First-principles data

Compound  Case  Theory  Effective CN of Er  Mean interatomic distance from Er to its bonded neighbors [angstrom]  Effective CN of Hf  Mean interatomic distance from Hf to its bonded neighbors [angstrom]  Effective CN of Zr  Mean interatomic distance from Zr to its bonded neighbors [angstrom]
polar orthorhombic (Pca21) Hf0.5Zr0.5O2 with Er on 6.25% of the cation sites and compensating vacancies on 1.56% of the O sites  (001) film at +2% biaxial strain, one quasi-random Hf15Zr15Er2O63 cell  r2SCAN+rVV10  6.3  2.266  6.6  2.143  6.5  2.152